DFT results

optB86b-vdW, at 0 K, by one route gives Ge₂BrCl₃ (P3m1) a spontaneous electric polarisation (P_s) of 0.1 μC/cm2.
hybrid DFT (HSE06) predicts that NaCs₂AsO₄ (P2₁/m) has a calculated smallest direct band-gap energy E_g,dir of 5.63 eV.
DFT-PBEsol predicts that rubidium calcium iridium hydride (RbCaIrH₆) (F4̄3m) has a calculated smallest direct band-gap energy E_g,dir of 3.03 eV.
DFT-PBEsol gives sodium barium mercury antimonide (Na₂BaHgSb₂) (P3m1) a full-QHA α_V/3 at room temperature (PBEsol) of 28.0 ppm/K, a PBEsol thermal expansion mode cancellation ratio −α_neg/α_pos at room temperature of 0.0 % and an adiabatic temperature rise per unit pressure at room temperature (PBEsol) of 15.4 K/GPa.